Computed values

Q: What does harmonic transition-state theory on RPBE//rev-vdW-DF2 give for the reaction Si2H6* → SiH3SiH2* + H* on Mo(110) precovered with 7.1 F per nm² (1.12 nm² cell) (remark: the layer rearranges into a higher form than its reference, and a lower one may exist; an adsorbate has partly split; an adsorbed state may be short-lived; it may split as it lands)?
A: The base-10 logarithm of the forward reaction rate constant in s⁻¹ at 200 °C is 11.5, the base-10 logarithm of the forward reaction rate constant in s⁻¹ at 300 °C is 11.9 and the base-10 logarithm of the forward reaction rate constant in s⁻¹ at 400 °C is 12.1.

Task: estimate the harmonic transition-state theory on rev-vdW-DF2 result for Cl loss from SiCl4* to give SiCl3* and Cl* on the Si-terminated (110) facet of Mo3Si already carrying 8.9 O adatoms per nm² (simulation cell of 1.35 nm² in the surface plane) (remark: this method missed its lab check on clean surfaces' barriers; the layer has a lower arrangement that the search missed; the layer rearranges into a higher form than its reference, and a lower one may exist).
Answer: base-10 logarithm of the forward reaction rate constant in s⁻¹ at 200 °C -1.1, base-10 logarithm of the forward reaction rate constant in s⁻¹ at 300 °C 1.2, base-10 logarithm of the forward reaction rate constant in s⁻¹ at 400 °C 2.9 and log10 of the reactive sticking probability at 300 °C, assuming no blocking by the layer -10.8